Computed values

Ta3N5 (#63), Ca substitutional on Ta (CaTa), at the 4c position, 6 × N at ⟨d⟩ = 2.08 Å
functional: DD-RSH-CAM
remark: this charge state isn't settled
minimum Ca–N interatomic distance in charge state +1: 2.35 Å
displacement of Ca from the lattice site in charge state +1: 0.31 Å
minimum Ca–N interatomic distance in charge state -3: 2.19 Å
displacement of Ca from the lattice site in charge state -3: 0.01 Å